Calculated properties

Crystal  Functional  Remark  Rate per path of hopping along the step's foot (25 °C) [s⁻¹]  Rate per path of hopping along the step's foot (100 °C) [s⁻¹]
Mn monomer at an A step (square microfacet) on Zn(0001)  transition-state theory on PBEsol with r²SCAN+rVV10's prefactor  the same calculation in r2SCAN+rVV10 missed its lab check on barriers; the adatom is metastable, as it's lower once it enters or rearranges the surface  4.9e+10  1.1e+11